B3LYP-D4/C-PCM with no outer waters predicts that aqueous-phase [Fe(C₃H₄N₂)₂(OH)(H₂O)₃]2+ (octahedral, sextet, ligand bound by 2 ring N, protonated at ring N ×2; ligand, in any protonation state: imidazole) has a Fe-N(ring) coordination bond length of 2.078 Å, a Fe–OH distance of 1.847 Å, a d_min(Fe–OH2) of 2.156 Å and a Fe–H2O bond length (max) of 2.185 Å.
optB88-vdW//rev-vdW-DF2 predicts that cyclo[C(CH₂CO)CHCHCHCH]* → cyclo[C(CH₂C)CHCHCHCH]* + O* on Ir(100) (remark: not checked against measurements) has a ΔE_rxn (species adsorbed separately) of 0.01 eV.